DFT results

hybrid DFT (HSE06) run on Co2Sn3 (P-3m1) finished: density of states within about 0.2 eV of the Fermi level = 0.275 states/eV per atom
DFT (PBEsol) run on CoPtO3 (Cmmm) finished: density of states within about 0.2 eV of the Fermi level = 0.506 states/eV per atom, spin polarisation near the Fermi level = -71.28 %, largest spin moment on one atom = 2.388 μB
PBEsol+U+SOC run on CeBiTe (P4/nmm), on the lattice of LaBiTe finished: density of states within about 0.2 eV of the Fermi level = 2.979 states/eV per atom, largest spin moment on one atom = 0.706 μB, largest orbital moment on one atom, in size = 1.195 μB
MS-B86bl run on TiRh4Al5 (P4/mmm) finished: density of states within about 0.2 eV of the Fermi level = 0.330 states/eV per atom
DFT-LDA run on Mn6NO (R-3) (remark: not the ground state; doubtful) finished: density of states within about 0.2 eV of the Fermi level = 1.484 states/eV per atom
DFT (r2SCAN) run on TiFeSi (P63/mmc) finished: density of states within about 0.2 eV of the Fermi level = 0.772 states/eV per atom
rev-vdW-DF2 run on BiSbTe3 (C2/m) finished: density of states within about 0.2 eV of the Fermi level = 0.039 states/eV per atom
DFT (r2SCAN) run on Sr2Mg3GaSn4 (P-4m2) (remark: doubtful) finished: density of states within about 0.2 eV of the Fermi level = 0.204 states/eV per atom
DFT (r2SCAN) run on PtFePdNi (P2/m) finished: density of states within about 0.2 eV of the Fermi level = 0.682 states/eV per atom, mean Fermi velocity = 4.128 10⁵ m/s, spin polarisation near the Fermi level = -57.30 %, shear modulus (Hill average) = 86.30 GPa, Young's modulus (Hill average) = 227.1 GPa, largest spin moment on one atom = 3.348 μB
OFR2 run on Ag2Au6InSb (C2) finished: density of states within about 0.2 eV of the Fermi level = 0.265 states/eV per atom
DFT (r2SCAN) run on Sc5Sb4Se (I4/m) finished: density of states within about 0.2 eV of the Fermi level = 0.261 states/eV per atom, shear modulus (Hill average) = 44.95 GPa, Young's modulus (Hill average) = 111.8 GPa, elastic constant C11 = 153.5 GPa, elastic constant C12 = 40.59 GPa, elastic constant C13 = 24.93 GPa
OFR2 run on VRuNiSi3 (Pmm2) finished: density of states within about 0.2 eV of the Fermi level = 0.449 states/eV per atom
DFT (r2SCAN) run on TiMo3 (Fm-3m) finished: density of states within about 0.2 eV of the Fermi level = 0.788 states/eV per atom, mean Fermi velocity = 5.738 10⁵ m/s
r2SCAN+SOC run on Pt2B (P63/mmc) finished: density of states within about 0.2 eV of the Fermi level = 0.544 states/eV per atom
DFT (PBEsol) run on MnAl (manganese aluminum) (Pm-3m), -0.5% biaxial strain in the (110) plane finished: density of states within about 0.2 eV of the Fermi level = 1.034 states/eV per atom, mean Fermi velocity = 2.650 10⁵ m/s, spin polarisation near the Fermi level = -82.48 %, largest spin moment on one atom = 1.813 μB, energy relative to the unstrained cell = 0.606 meV/atom, mean in-plane stress, positive in tension = -1.554 GPa; vs expt.: unstrained MnAl (τ, P4/mmm): ordered moment 1.94 μB (for Mn)
DFT-LDA run on Fe3Si (triiron silicide) (Fm-3m) finished: density of states within about 0.2 eV of the Fermi level = 1.119 states/eV per atom, mean Fermi velocity = 1.617 10⁵ m/s, spin polarisation near the Fermi level = 39.51 %, largest spin moment on one atom = 2.329 μB; vs expt.: ordered moment 2.3 μB (D03, for Fe, B site, approximate, neutron diffraction)
hybrid DFT (HSE06) run on SrMgHg2In2 (P-3m1), on the lattice of SrMgAg2In2 finished: density of states within about 0.2 eV of the Fermi level = 0.315 states/eV per atom
hybrid DFT (HSE06) run on Li2Ga3AlIn2 (Immm), on the lattice of Zn2Ga3AlIn2 finished: density of states within about 0.2 eV of the Fermi level = 0.326 states/eV per atom
DFT (r2SCAN) run on Mo6SnPb (Pm-3), -0.75% biaxial strain in the (001) plane finished: density of states within about 0.2 eV of the Fermi level = 0.550 states/eV per atom, energy relative to the unstrained cell = 2.842 meV/atom, mean in-plane stress, positive in tension = -3.422 GPa
DFT (PBEsol) run on Hf4AuGeC2 (P-6m2), +1.5% biaxial strain in the (0001) plane finished: density of states within about 0.2 eV of the Fermi level = 0.447 states/eV per atom, energy relative to the unstrained cell = 6.928 meV/atom, mean in-plane stress, positive in tension = 4.572 GPa
SCAN run on Ti5RuFe4 (P4/mmm), +2.4% uniaxial strain along [110] finished: density of states within about 0.2 eV of the Fermi level = 0.191 states/eV per atom
rVV10 run on TiMoS2Se2 (P3m1), +3% uniaxial strain along [11-20] finished: density of states within about 0.2 eV of the Fermi level = 0.325 states/eV per atom, energy relative to the unstrained cell = 6.794 meV/atom, uniaxial stress, positive in tension = 3.572 GPa
WC run on IrB (Cmcm), +3% biaxial strain in the (010) plane, other dimensions held finished: density of states within about 0.2 eV of the Fermi level = 0.127 states/eV per atom
DFT (r2SCAN) run on SrMg6Al2 (P4/mmm) (remark: doubtful) finished: density of states within about 0.2 eV of the Fermi level = 0.351 states/eV per atom
DFT (r2SCAN) run on Sc2PdZn (Fm-3m) finished: density of states within about 0.2 eV of the Fermi level = 0.592 states/eV per atom, mean Fermi velocity = 5.344 10⁵ m/s
DFT (PBEsol) run on Co7Si (Fm-3m) finished: density of states within about 0.2 eV of the Fermi level = 1.280 states/eV per atom, spin polarisation near the Fermi level = -56.00 %, largest spin moment on one atom = 1.553 μB
DFT (PBEsol) run on Hf4MnCu (P4/mmm) finished: density of states within about 0.2 eV of the Fermi level = 1.315 states/eV per atom, spin polarisation near the Fermi level = -16.57 %, largest spin moment on one atom = 0.292 μB
mBEEF run on Y2Pt4ZnGa3 (P-4m2), -2.4% uniaxial strain along [110] finished: density of states within about 0.2 eV of the Fermi level = 0.391 states/eV per atom, energy relative to the unstrained cell = 4.744 meV/atom, uniaxial stress, positive in tension = -3.327 GPa
DFT-LDA run on ordered Mg1.5Zn0.5Cu (Cmmm) finished: density of states within about 0.2 eV of the Fermi level = 0.311 states/eV per atom
DFT (PBEsol) run on CrS (P63/mmc), -1.2% biaxial strain in the (0001) plane finished: density of states within about 0.2 eV of the Fermi level = 0.731 states/eV per atom, mean Fermi velocity = 2.742 10⁵ m/s, largest spin moment on one atom = 2.265 μB, magnetocrystalline anisotropy (positive for an easy axis) = -0.034 meV/atom, magnetocrystalline anisotropy per volume (positive for an easy axis) = -0.412 MJ/m³, orbital moment of the most magnetic element = -0.020 μB; vs expt.: unstrained CrS (monoclinic, C2/c): ordered moment 3.4 μB (for Cr, neutron diffraction)
DFT (PBEsol) run on HfCoNiSi2 (Cccm), +2.4% biaxial strain in the (001) plane, other dimensions held finished: density of states within about 0.2 eV of the Fermi level = 0.627 states/eV per atom, energy relative to the unstrained cell = 20.92 meV/atom, mean in-plane stress, positive in tension = 10.20 GPa
DFT (PBEsol) run on Rh5Pt4 (I4/mmm), +0.75% uniaxial strain along [110] finished: density of states within about 0.2 eV of the Fermi level = 1.712 states/eV per atom, energy relative to the unstrained cell = 0.668 meV/atom, uniaxial stress, positive in tension = 2.068 GPa